{"formula": "ilmenite-type calcium stannate", "case": "substitutional Lu on the Ca site, on 1 of 8 sublattice sites", "xc": "r²SCAN", "lattice constant a [Å]": 5.537, "lattice constant c [Å]": 15.17, "mean distance from the doped site to its 6 nearest neighbours [Å]": 2.267, "change in volume per atom [%]": 0.402}
{"formula": "Ti4Mo4C3N5", "sg": "P3m1", "case": "W substituting for Mo (site 2 of 4), 25% W", "xc": "r²SCAN", "lattice constant a [Å]": 2.919, "lattice constant c [Å]": 21.91, "mean distance from the doped site to its 6 nearest neighbours [Å]": 2.205, "change in volume per atom [%]": -0.013}
{"formula": "BaTiO3", "sg": "C2221", "case": "S substituting for O (site 3 of 5), 1 in 18", "xc": "r²SCAN", "lattice constant a [Å]": 5.852, "lattice constant b [Å]": 10.01, "lattice constant c [Å]": 14.28, "mean distance from the doped site to its 2 nearest neighbours [Å]": 2.469, "change in volume per atom [%]": 4.689}
{"formula": "B2 TiRu", "case": "substitutional Rh on the Ti site, on 1 of 16 sublattice sites", "xc": "r²SCAN", "lattice constant a [Å]": 3.064, "mean distance from the doped site to its 8 nearest neighbours [Å]": 2.708, "change in volume per atom [%]": -0.307}
{"formula": "rhombohedral Sc₄Ir₃Ag", "sg": "No. 166", "xc": "r²SCAN", "lattice constant a [Å]": 4.598, "lattice constant c [Å]": 22.62}
{"formula": "hexagonal Co₃Cu", "sg": "No. 187", "xc": "PBEsol", "lattice constant a [Å]": 2.459, "lattice constant c [Å]": 16.21}
{"formula": "tetragonal YZr₂Ga₉", "sg": "No. 123", "xc": "r²SCAN", "lattice constant a [Å]": 4.144, "lattice constant c [Å]": 12.38}
{"formula": "In3Ga3N5As", "sg": "P3m1", "xc": "r²SCAN", "lattice constant a [Å]": 6.958, "lattice constant c [Å]": 17.38}
{"formula": "tetragonal ScNbAs", "sg": "No. 129", "xc": "r²SCAN", "lattice constant a [Å]": 3.856, "lattice constant c [Å]": 7.451}
{"formula": "tetragonal Rh₂PdAl₃", "sg": "No. 123", "case": "substitutional Au on the Pd site, on 1 of 4 sublattice sites", "xc": "r²SCAN", "lattice constant a [Å]": 2.940, "lattice constant c [Å]": 9.524, "mean distance from the doped site to its 14 nearest neighbours [Å]": 2.845, "change in volume per atom [%]": 1.111}
{"formula": "silver(II) fluoride", "case": "film, in (010) orientation,, ~11 Å thick", "xc": "PBEsol", "lattice constant a [Å]": 5.658, "lattice constant b [Å]": 5.711, "mean distance to the nearest neighbour [Å]": 2.066, "height between the outermost atoms [Å]": 9.058}
{"formula": "tetragonal La₂Rh₃CuGa₄", "sg": "No. 115", "case": "substitutional Sn on the Ga site (site 2 of 3), on 1 of 16 sublattice sites", "xc": "r²SCAN", "lattice constant a [Å]": 4.330, "lattice constant c [Å]": 10.11, "mean distance from the doped site to its 4 nearest neighbours [Å]": 2.633, "change in volume per atom [%]": 0.997}